monoclinic intermetallic Pd3PtAg (space group No. 12) by DFT-r2SCAN -> unscreened plasma frequency 4.47 eV, rms electron group velocity at E_F 3.38 ×10⁵ m/s, ρ·λ 10.5 ×10⁻¹⁶ Ω m², minimum plasma frequency 3.55 eV, ω_p,max 5.51 eV, resistivity × MFP along the best axis 6.80 ×10⁻¹⁶ Ω m²